| compound | case | functional | remark | standard Gibbs energy change (ΔG°, 25 °C) [kJ/mol] |
|---|---|---|---|---|
| aqueous conversion of [WO(C6H4O2)(OH)2(H2O)] (distorted octahedral, singlet, ligand bound by 2 phenolic O) to [WO(C6H4O2)(OH)2] (square pyramidal, singlet, ligand bound by 2 phenolic O) | balanced by liquid water; ligand, in any protonation state: catecholate | PBE0-D3(BJ)/SMD//B3LYP-D4 with no outer waters | not checked against measurements | 10.1 |
| the aqueous conversion of [Co(C2H6O2)(H2O)4]²⁺ (octahedral, quartet, ligand bound by 2 alcohol OH, protonated at coordinated alcohol O ×2) to [Co(C2H6O2)(H2O)5]²⁺ (octahedral, quartet, ligand bound by 1 alcohol OH, protonated at alcohol O and coordinated alcohol O) | balanced by liquid water; ligand, in any protonation state: ethylene glycol | LC-ωPBE-D3(BJ)/SMD//B3LYP-D4 with no outer waters | not checked against measurements | 12.3 |
| aqueous conversion of [Zr(C3H2O4)(OH)2(H2O)4] (dodecahedral, singlet, ligand bound by 2 carboxyl O) to [Zr(C3H2O4)(OH)2(H2O)3] (capped trigonal prismatic, singlet, ligand bound by 2 carboxyl O) | balanced by liquid water; ligand, in any protonation state: malonate | ωB97M-V/SMD//B3LYP-D4 with 12 explicit outer waters and a learned potential's vibrations | not checked against measurements; unsure by about 10 kJ/mol | 19.0 |
| the aqueous conversion of [SiO(C2H5O2)(OH)2]⁻ (tetrahedral, singlet, ligand bound by 1 alcohol O, protonated at alcohol O) to [Si(C2H5O2)(OH)4]⁻ (trigonal bipyramidal, singlet, ligand bound by 1 alcohol O, protonated at alcohol O) | balanced by liquid water; ligand, in any protonation state: ethylene glycol | ωB97M-V/SMD//B3LYP-D4 with no outer waters | not checked against measurements | 21.8 |